DFT results

According to PET-OMat-S (machine-learned potential), BiPPb2S6 [C2/m, no. 12] has a lowest optical phonon frequency at Γ (imaginary shown as negative) of -92.62 1/cm.
At the LDA level, ClI2Na3 [P-3m1, no. 164] shows a lowest optical phonon frequency at Γ (imaginary shown as negative) of 52.43 1/cm.